Simulation summary

We ran r2SCAN+rVV10 on F-43m BN(100) on R-3m BaSiF6(10-10) and found that its shortest film–substrate distance is 2.66 Å. We ran r2SCAN+rVV10 on Fm-3m Pd(111) on C2/c SnNb2O6(100) and found that its shortest film–substrate distance is 2.62 Å and its interface dipole barrier is 0.935 eV. We ran r2SCAN+rVV10 on Im-3m K(100) on Fm-3m K2O(111) and found that its shortest film–substrate distance is 2.67 Å and its interface dipole barrier is 1.84 eV. When Fm-3m Ir(100) on F-43m GaSb(100) is calculated with r2SCAN+rVV10, the shortest film–substrate distance is 2.49 Å and the interface dipole barrier is 0.718 eV.